1. cyclo[CH(O)CHCH₂CH₂CHCH]* on Ir(100): r2SCAN+rVV10//rev-vdW-DF2 (remark: the same calculation in rev-vdW-DF2 missed its lab check) formation energy w.r.t. H₂O(g) + CH₄(g) + H₂(g) 4.71 eV
2. a C vacancy near the interface of SiO2 on 4H-SiC(11-20), 0.7 Å into the 4H-SiC from interface 1, at a site bonded to 4 Si, Fermi level at the VBM of 4H-SiC, against graphite: r²SCAN (remark: one site in one model; includes a wider rearrangement of the stack; not converged with the cell's size; not checked against measurements) E_form(q = +2) 0.65 eV